Calculated properties

Q: What does PET-OMat-S (machine-learned potential) give for tetragonal ScAsSe (I4/mmm)?
A: The V/N is 19.9 Å³/atom.

Task: estimate the WC result for tetragonal Zn₂SnGeN₄ (I4̄).
Answer: V/N 12.3 Å³/atom

Q: What does r2SCAN+D3(BJ) give for rhombohedral GaAlO₃ (R3m) (at 1.5 GPa)?
A: The lowest zone-center optical phonon frequency (negative if imaginary) is 149.7 1/cm, the average κL at room temperature is 6.618 W m-1 K-1, the κ_lat ⊥ c at room temperature is 6.281 W m-1 K-1, the lattice thermal conductivity κL along c at room temperature is 7.292 W m-1 K-1 and the average lattice thermal conductivity of the isotopically pure crystal at room temperature is 6.638 W m-1 K-1.

Q: What does DFT-r2SCAN give for tetragonal LaSb₂O₄I (P4/mmm)?
A: The theoretical Eg (direct) is 1.425 eV.